* FeSi-type ruthenium monosilicide: DFT-PBE a 4.739 Å, ρ 8.058 g/cm^3, average distance from each atom to its closest neighbor 2.400 Å, shortest interatomic distance 2.400 Å [observed: a = 4.7 Å (cubic, T^4), density = 8.25 g/cm³ (FeSi type)]
* trigonal PtSeTe (space group P3m1, #156), bromine on the selenium site, substitution level 1/9: PBE+D3(BJ) a 3.929 Å, unit-cell parameter c 4.953 Å, average distance from the dopant site to its 3 nearest neighbors 2.724 Å, lattice volume change on a per-atom basis 1.378 %
* monoclinic CNbTa (space group C2/m, #12), +1.5% biaxial strain in the (112̄0) plane: DFT-PBE a 5.505 Å, unit cell dimension b 3.104 Å, unit-cell parameter c 10.09 Å
* tetragonal As₂IrLaNi (space group P4/nmm, #129): DFT-PBE a 4.350 Å, unit-cell parameter c 9.743 Å, ρ 9.719 g/cm^3, average distance from each atom to its closest neighbor 2.623 Å, shortest interatomic distance 2.477 Å
* hexagonal titanium nitride (space group P6₃/mmc, #194), oxygen on the nitrogen site, substitution level 1/18: DFT-PBEsol a 2.908 Å, unit-cell parameter c 5.077 Å, average distance from the dopant site to its 6 nearest neighbors 2.145 Å, lattice volume change on a per-atom basis 0.075 %
* TiNiCu (space group I4mm): DFT-PBE a 3.136 Å, unit-cell parameter c 7.942 Å, ρ 7.231 g/cm^3, average distance from each atom to its closest neighbor 2.554 Å, shortest interatomic distance 2.542 Å
* 2H-copper indium oxide (space group P6₃/mmc, #194), lead on the indium site, substitution level 1/8: DFT-PBEsol a 3.344 Å, unit-cell parameter c 11.58 Å, average distance from the dopant site to its 6 nearest neighbors 2.333 Å, lattice volume change on a per-atom basis 2.438 %
* wurtzite zinc telluride, chlorine on the tellurium site, substitution level 1/18: DFT-PBEsol a 4.291 Å, unit-cell parameter c 7.000 Å, average distance from the dopant site to its 4 nearest neighbors 2.621 Å, lattice volume change on a per-atom basis -0.020 %